Cs2 Cu1 Na1 Si1 Te4 in P2<sub>1</sub>2<sub>1</sub>2<sub>1</sub>, temperature: 300 by Boltzmann equation in PET-MAD, on a structure that the potential relaxed and DFT didn't → average phonon linewidth-to-frequency ratio at room temperature from the Boltzmann transport equation with a machine-learned interatomic potential 25.37 %
triboron silicide in Imma by MPB, on r2SCAN with the gap of HSE06 → minimum pitch between two waveguides at 1550 nm 1077 nm
Al6 Mg5 O14 in P-1 by r2SCAN → B<sub>0</sub> 189 GPa
AgIn5S8 in F-43m by r2SCAN → B<sub>0</sub> 73 GPa
Cu2 Ge2 Te3 in R-3m by HSE06 → magnetic moment per atom 0.00 Bohr magnetons per atom
Lu2ZnO4 in Fd-3m by r2SCAN → atomic volume 13.4 Å^3/atom
Hg5 O14 S4 in P-1 by rev-vdW-DF2 → atomic volume 18.4 Å^3/atom
H2 S1 Zr1 in R3m, spin-restricted by r2SCAN → enthalpy of formation -1.03 eV/atom
Al4 Mg1 Te7 (01-2) in P1 by r2SCAN → surface energy per unit area 0.37 J/m^2
Co1 Mg2 O6 Rh1 in R3 by r2SCAN → enthalpy of formation -1.73 eV/atom
B4 Ni1 O7 (100) in F-43m by r2SCAN+U → surface energy per unit area 0.94 J/m^2
Cu2 Se3 Si1 in Imm2 by r2SCAN+rVV10 → atomic volume 20.4 Å^3/atom
B2 F7 N1 O1 (010) in P1 by r2SCAN+rVV10 → surface energy per unit area 0.21 J/m^2
Ag1 Ga1 Mg2 Se4 in Pmn2<sub>1</sub> by HSE06+D3 → magnetic moment per atom 0.00 Bohr magnetons per atom
Cs1 Cu2 Se2 in I4/mmm by r2SCAN, for the best-conducting or the mean polarisation → ħω_p of the lowest plasmon (most conductive polarisation or polarisation average) 1.35 eV
Mg1 N2 Nb1 in P6<sub>3</sub>/mmc by r2SCAN → magnetic moment per atom 0.00 Bohr magnetons per atom
Mg3BiSb5 in I212121 by r2SCAN+rVV10 → calculated bandgap energy 0.99 eV
Be1 Ga2 O6 Sn1 in Pnma by HSE06 → calculated smallest direct gap 4.38 eV, ρ 6.12 g cm⁻³, energy relative to competing phases 9 meV atom⁻¹
Cs2InSe2I in I-4m2, (110) surface by r2SCAN+rVV10 (remark: may be polar) → surface energy per unit area 0.50 J/m^2
NiMnC2O6 in R-3, temperature: 300 by Boltzmann equation in PET-OMat, on a structure that the potential relaxed and DFT didn't → direction-averaged lattice thermal conductivity at room temperature from the phonon BTE with a machine-learning interatomic potential 7.14 W/m·K, MLIP-BTE lattice thermal conductivity κ<sub>L</sub> in the best-conducting direction at room temperature 7.19 W/m·K, lowest directional lattice thermal conductivity at room temperature from the Boltzmann transport equation with a machine-learning interatomic potential 7.02 W/m·K, κ<sub>L</sub> anisotropy (max/min) at room temperature from the phonon BTE with an ML potential 1.02, isotopically pure mean κ<sub>L</sub> at room temperature (MLIP, BTE) 7.20 W/m·K, average phonon linewidth-to-frequency ratio at room temperature from the Boltzmann transport equation with a machine-learned interatomic potential 1.49 %
Ga1 In1 Te2 in Cm by perturbation theory (r2SCAN) → ε<sub>∞</sub> (AMSET input) 9.0
As3 Sb4 Sn1 in Pm by r2SCAN → rigidity modulus 21 GPa, elastic modulus (E) 52 GPa
In1 Mg1 Sb1 Se1 in Pmn2<sub>1</sub> by r2SCAN+rVV10 → rigidity modulus 19 GPa, elastic modulus (E) 49 GPa
elemental gallium in P4<sub>2</sub>/mnm by r2SCAN → plasma frequency anisotropy ω<sub>p</sub>,mid/ω<sub>p</sub>,max along the principal axes 0.82, flat-surface solar absorptance 16 %, luminous transmittance in daylight (10 nm film) 15 %, −ε′/ε″ (633 nm) 1.89, reflectivity at 633 nm 86 %, reflectivity difference ΔR between polarisations at λ = 633 nm 8 points
chalcopyrite CdSnP2 in I-42d by r2SCAN → rigidity modulus 31 GPa, elastic modulus (E) 81 GPa
Sc3Pt2AuSnSb2 in P3m1, gap: G0W0, wavelength: 365, period: 100, width: 30, height: 150 by Meep, on r2SCAN with the gap of G0W0@r2SCAN → polarization extinction ratio (PER) of the wire grid at 365 nm 33.4 dB, wire-grid transmittance T at λ = 365 nm 64 %
Cs3NbTe4 in Pnma, temperature: 300 by r2SCAN+rVV10 → largest principal value of the r2SCAN BTE lattice thermal conductivity tensor at room temperature 0.19 W/m·K, average lattice thermal conductivity κ<sub>L</sub> at room temperature without isotope scattering (Boltzmann transport equation, r2SCAN) 0.18 W/m·K, four-phonon scattering fraction for heat-carrying modes at room temperature from the Boltzmann transport equation with r2SCAN 25.6 %, phonon MFP at 50% of cumulative κ<sub>L</sub> at room temperature from the Boltzmann transport equation with r2SCAN 2.5 nm, aa component of the lattice thermal conductivity tensor at room temperature (BTE with r2SCAN force constants) 0.17 W/m·K, lattice thermal conductivity along the b axis at room temperature (BTE, r2SCAN) 0.19 W/m·K
Co8 Cu1 Ga2 Ge7 Ta9 (101) in I-4m2, spin-restricted by r2SCAN (remark: may be polar) → surface energy per unit area 2.78 J/m^2
Bi2 Cu3 O7 Pd1 in P2/m by r2SCAN → largest atomic magnetic moment 0.57 Bohr magnetons, magnetization 0.00 T, E(lowest non-FM order) − E(FM) -58 meV per magnetic atom
Ge2 K2 Se3 in C2/m by r2SCAN+rVV10 → atomic volume 28.6 Å^3/atom
N1 O1 S2 Y3 in R3m by HSE06 → calculated smallest direct gap 2.44 eV, ρ 4.54 g cm⁻³, energy relative to competing phases 59 meV atom⁻¹
Ca4 N9 Ta3 Ti2 in P-3m1 by r2SCAN → plasma frequency anisotropy ω<sub>p</sub>,mid/ω<sub>p</sub>,max along the principal axes 1, flat-surface solar absorptance 54 %, luminous transmittance in daylight (200 nm film) 2 %, −ε′/ε″ (555 nm) 0.00, reflectivity at 555 nm 22 %, reflectivity difference ΔR between polarisations at λ = 555 nm 9 points